Calculated properties

## SrGaH₄I in C2/m, No. 12
r²SCAN results
effective mass of electrons along the crystallographic b axis: 0.58 mₑ
electron m* at 28° relative to the a–b plane normal: 0.63 mₑ
electron m* at 2° relative to [101̄]: 1.9 mₑ

## ZnIn₂TeS₃ in P2/m, No. 10
r²SCAN+rVV10 results
effective mass of electrons along the crystallographic b axis: 0.21 mₑ
electron effective mass in a direction tilted 6 degrees from the a axis: 0.28 mₑ
electron m* at 6° relative to the a–b plane normal: 0.29 mₑ

## RaZr(PO₄)₂ in C2/m, No. 12
r²SCAN results
effective mass of electrons along the crystallographic b axis: 0.91 mₑ
electron m* at 10° relative to the a–b plane normal: 3.6 mₑ
electron effective mass in a direction tilted 10 degrees from the a axis: 6.3 mₑ

## FeAsO4 in P6422
r²SCAN+U results
m_n* parallel to the (001) plane: 47 mₑ

## RbGd(NH2)4 in C2/c
r²SCAN results
effective mass of electrons along the crystallographic b axis: 0.47 mₑ
electron effective mass in a direction tilted 2 degrees from the a axis: 0.49 mₑ
electron m* at 2° relative to the a–b plane normal: 0.52 mₑ

## C₂₀H₁₂CuN₂O₄ in C2/c, No. 15
r²SCAN+rVV10 results
effective mass of electrons along the crystallographic b axis: 49 mₑ

## Ca₄Sb₂S in I4/mmm, No. 139
r²SCAN+rVV10 results
m_n* parallel to the (001) plane: 0.27 mₑ
m_e* along c: 1.1 mₑ

## Mn₃PtO₈ in R3̄m, No. 166
r²SCAN+U+rVV10 results
m_n* parallel to the (001) plane: 1.5 mₑ
m_e* along c: 1.4 mₑ